Simulation summary

hybrid DFT (HSE06) gives a (100)-oriented surface of Sc2In3GaN6 [C2/m] (slab thickness = 9.6 Å) a computed band gap of 0.3 eV. DFT (r2SCAN) gives a (10-10)-oriented surface of ZrTiN2 [P-3m1] (slab thickness = 6.3 Å) a computed band gap of 0.0 eV. hybrid DFT (HSE06) gives a (001)-oriented surface of CoCu8 [I4/mmm] (slab thickness = 3.6 Å) a computed band gap of 0.0 eV. PBEsol+DMFT predicts that a (101) thin film of La3Ti2N6 (thickness t ≈ 8 Å (ordered-cell indices), V substitution at the outermost Ti sites) has a computed band gap of 1.0 eV. QSGW gives Sr4Mg2BiP3 [Cm] a computed band gap of 1.8 eV. hybrid DFT (HSE06) predicts that a (001) thin film of Co2Ni (approximately 10 Å thick, {100} in cubic notation) has a computed band gap of 0.0 eV. GW (G₀W₀@HSE06) predicts that Pt4Ag2SeS5 [Cm] has a computed band gap of 0.6 eV. hybrid DFT (HSE06) predicts that a (11-20)-oriented surface of SrAl2H2 [P-3m1] (slab thickness = 13.5 Å) has a computed band gap of 0.0 eV. rVV10 predicts that a sheet of ZrMoSe4 [Cm] (2 layers) has a computed band gap of 0.2 eV. HSE12s+SOC predicts that a (100)-oriented surface of Sr2HfS4 [Pbam] (slab thickness = 7.3 Å) has a computed band gap of 2.1 eV. DFT (r2SCAN) predicts that a (010) thin film of NbMo4 (approximately 9 Å thick, {110} in cubic notation) has a computed band gap of 0.0 eV. HSE12 gives ZnGa2Se3Te [C2] a computed band gap of 2.2 eV. hybrid DFT (HSE06) gives a (0001)-oriented surface of Mg4PdZn2 [R-3m] (slab thickness = 7.2 Å) a computed band gap of 0.0 eV. DFT-PBEsol predicts that Hf3IrAl3Si2 [P-62m] has a computed band gap of 0.0 eV. HISS+SOC predicts that a (110) thin film of LuCd (around 13 angstroms thick, outermost cadmium swapped out for mercury) has a computed band gap of 0.0 eV. MGGAC predicts that a (100)-oriented surface of Sr2Ni3 [Immm] (slab thickness = 8.4 Å) has a computed band gap of 0.0 eV. HSEsol predicts that CaZnSn [Pnma] has a computed band gap of 0.0 eV. HSEsol gives the (100) surface of TiPd3 [I4/mmm] (3.9 Å film) a computed band gap of 0.0 eV. hybrid DFT (HSE06) predicts that a (100)-oriented surface of TiMo8 [C2/m] (slab thickness = 18.0 Å) has a computed band gap of 0.0 eV. DFT (r2SCAN) predicts that W4NbMoGe4Si8 [Amm2] has a computed band gap of 0.0 eV. hybrid DFT (HSE06) gives a (100)-oriented surface of Au5Cu2 [C2/c] (slab thickness = 12.6 Å) a computed band gap of 0.0 eV. hybrid DFT (HSE06) gives AlZrSe [P4/nmm] a computed band gap of 0.0 eV. GW (G₀W₀@r2SCAN) gives SnGe6Se3S2Te2 [Imm2] (remark: doubtful: the gap is so narrow that the bands may be crossed or inverted) a computed band gap of 0.1 eV. hybrid DFT (HSE06) predicts that In3AsSSe2 [Pmn21] has a computed band gap of 1.0 eV. hybrid DFT (HSE06) predicts that Cd2Hg2Mg3Zn3Se10 [Pm] has a computed band gap of 1.4 eV. optB88-vdW gives Au2As2SeS [Pc] a computed band gap of 0.4 eV. hybrid DFT (HSE06) gives V6CoRh [Pm-3] a computed band gap of 0.0 eV. hybrid DFT (HSE06) gives the (001) surface of RuPd2NiGe2 [P42/nmc] (12.7 Å film) a computed band gap of 0.0 eV. vdW-DF3-opt1 gives a (101)-oriented surface of Cu2SiSe4 [I-42m] (slab thickness = 4.7 Å) a computed band gap of 0.0 eV. hybrid DFT (HSE06) predicts that the (010) surface of Ti3Ir2CuGaAl2 [Amm2] (6.2 Å film) has a computed band gap of 0.0 eV. HSEsol gives a (0001)-oriented surface of La2Pd6B [R-3m] (slab thickness = 20.5 Å) a computed band gap of 0.0 eV. hybrid DFT (HSE06) predicts that Fr2MoOCl5 [I4mm] has a computed band gap of 2.7 eV.